{"formula": "cubic indium oxide", "case": "copper-on-indium substitution (Cu_In), charge -1, spin 1/2, on the In site with 6 O at a mean 2.19 Å, about C2 symmetry, nucleus: O with 3 In at 2.07 to 2.14 Å, 2.43 Å from the atom with the most spin, mean of 2 alike", "xc": "DFT-HSE06", "¹⁷O principal hyperfine coupling constant (smallest in magnitude) [MHz]": 1.81, "¹⁷O HFC principal value Aii (second largest in magnitude) [MHz]": 3.34, "oxygen-17 hyperfine interaction tensor eigenvalue farthest from zero [MHz]": 3.38, "core contribution to the ¹⁷O Fermi contact term [MHz]": -0.11}
{"formula": "m-hafnium oxide", "case": "gold-on-hafnium substitution (Au_Hf), charge 0, spin 1/2, about C1 symmetry, nucleus: O with 2 Hf at 2.07 to 2.10 Å and 1 O at 2.36 Å, with the most spin", "xc": "DFT-HSE06", "remark": "this charge is never the stable one", "¹⁷O principal hyperfine coupling constant (smallest in magnitude) [MHz]": 71.8, "¹⁷O HFC principal value Aii (second largest in magnitude) [MHz]": 74.0, "oxygen-17 hyperfine interaction tensor eigenvalue farthest from zero [MHz]": -283, "core contribution to the ¹⁷O Fermi contact term [MHz]": 102}
{"formula": "alpha-Al2O3", "sg": "R-3c", "case": "C on Al's site, charge 0, spin 1/2, about C3 symmetry, nucleus: O with 4 Al at 1.85 to 2.00 Å, 3.86 Å from the atom with the most spin, mean of 3 alike", "xc": "DFT-HSE06", "¹⁷O principal hyperfine coupling constant (smallest in magnitude) [MHz]": -5.85, "¹⁷O HFC principal value Aii (second largest in magnitude) [MHz]": -5.88, "oxygen-17 hyperfine interaction tensor eigenvalue farthest from zero [MHz]": -8.17, "core contribution to the ¹⁷O Fermi contact term [MHz]": 0.40}
{"formula": "beta-gallium oxide", "sg": "C2/m, No. 12", "case": "vacancy–fluorine complex (v_Ga–F_O), charge +1, spin 3/2, on the Ga site with 4 O at a mean 1.84 Å and the O site with 3 Ga at a mean 1.91 Å, about Cs symmetry, nucleus: O with 2 Ga at 1.87 to 1.99 Å, with the most spin, mean of 2 alike", "xc": "DFT-HSE06", "remark": "the ground state is unsure", "¹⁷O principal hyperfine coupling constant (smallest in magnitude) [MHz]": 25.1, "¹⁷O HFC principal value Aii (second largest in magnitude) [MHz]": 26.0, "oxygen-17 hyperfine interaction tensor eigenvalue farthest from zero [MHz]": -106, "core contribution to the ¹⁷O Fermi contact term [MHz]": 38.0}